Calculated properties

CuAl₂O₄ spinel | DFT-r2SCAN | net magnetic moment: 0.14 μB per atom
La₃In₅ in No. 63, germanium dopant on an indium site (site 3 of 3), on 1 of 20 sublattice sites | DFT-HSE06 | density of states within about 0.4 eV of the Fermi level: 0.531 states/eV per atom
ZrPdIn2 in Cmcm, (001) surface, 10.4 Å film | DFT-PBEsol | density of states within about 0.2 eV of the Fermi level: 0.650 states/eV per atom
Cs₄HClBr₂ in No. 10, tellurium dopant on a chlorine site, on 1 of 4 sublattice sites | r²SCAN+D4 | net spin moment of the cell: 1 μB | largest spin moment on one atom: 0.783 μB
Nb3CN2 in P21, As substituting for N (site 1 of 2), 1 in 8 | DFT (LDA) (remark: doubtful: it includes the strain energy of another functional's geometry) | substitution energy: 5.05 eV
stannite-type Cu₂CoGeS₄, cadmium dopant on a copper site, on 1 of 8 sublattice sites | DFT (LDA) (remark: not the ground state) | net spin moment of the cell: 11 μB | largest spin moment on one atom: 2.072 μB
GdAl, (110)-oriented slab, thickness ≈ 8 Å, Mg substituted for the outermost Al | DFT-r2SCAN | work function: 3.80 eV
Ta₃W₂Mo₃ in No. 166 | DFT-HSE06 | density of states within about 0.4 eV of the Fermi level: 0.468 states/eV per atom